DFT results

[PBEsol] Mg2HfZrRh2Ga2 (P-4m2, #115): average volume per atom = 16.6 Å³ per atom
[PBEsol] CaCuO2 (calcium copper oxide) (P4/mmm, #123), Sn incorporated on the Cu sublattice, 1/8 substitution (remark: doubtful): ΔE_sub = -0.52 eV